DFT results

## ordered ZrIn0.75Al0.25 (P4/mmm)
r²SCAN results
modulus of rigidity: 55.1 GPa
tensile modulus: 140 GPa
Poisson coefficient: 0.27
theoretical density: 7.19 g/cm3
bulk modulus of elasticity: 103 GPa
universal anisotropic index: 0.83

## calcium ferrite-type CaAl2O4 (Pnma)
r²SCAN results
bulk modulus K: 205 GPa

## ScHfCu (C2/m)
r²SCAN results
μ0M: 0.15 T
spin polarization at EF: -1 %

## Sc2Fe3Ge (P63/mmc)
r²SCAN results
average QTAIM atomic volume of Sc: 11.1 Å^3
average QTAIM atomic volume of Fe: 15.9 Å^3
average QTAIM atomic volume of Ge: 19.7 Å^3